{"compound": "interstitial H at the coincidence interface of RuAl(110) with Ti-terminated TiN(111)", "system": "one solute atom per 1.64 nm², matched at 13:21 surface cells, rotated by 11.3°, TiN strained by 1.7% and -1.2%", "method": "DFT (r2SCAN)", "remark": "not checked against measurements; an idealized interface, with no sites tried inside the TiN; the conductor would break within itself first", "free-surface segregation energy from an interstitial site in bulk RuAl (negative if bound), solute on the RuAl fracture surface [eV]": -1.11}
{"compound": "N in an interstitial site at the commensurate RuAl(110)/3C-SiC(111) interface with Si termination on the SiC side", "system": "1.64 nm² of interface per solute atom, surface cell ratio 13:20, relative rotation 16.1°, residual SiC strain 0.8% / -1.3%", "method": "DFT (r2SCAN)", "remark": "not checked against measurements; an idealized interface, with no sites tried inside the SiC", "free-surface segregation energy from an interstitial site in bulk RuAl (negative if bound), solute on the RuAl fracture surface [eV]": -1.35}
{"compound": "H (interstitial) at the (110) RuAl // (0001) Ti coincidence interface", "system": "area per solute 1.26 nm², surface cell ratio 10:18, relative rotation 5.3°, residual Ti strain -2.2% / -4.2%", "method": "DFT (r2SCAN)", "remark": "not checked against measurements; an idealized interface, with no sites tried inside the Ti; the conductor would break within itself first", "free-surface segregation energy from an interstitial site in bulk RuAl (negative if bound) (solute on the Ti fracture surface) [eV]": -1.55}
{"compound": "interstitial F at the coincidence interface of RuAl(110) with Ta-terminated WC-type TaN(0001)", "system": "one solute atom per 1.51 nm², matched at 6:10 surface cells, rotated by 24.7°, TaN strained by 1.6% and -0.5%", "method": "DFT (r2SCAN)", "remark": "not checked against measurements; an idealized interface, with no sites tried inside the TaN; its electronic state is unsure; the host has moments that may be an artifact; the conductor would break within itself first", "free-surface segregation energy from an interstitial site in bulk RuAl (negative if bound), solute on the RuAl fracture surface [eV]": -4.51}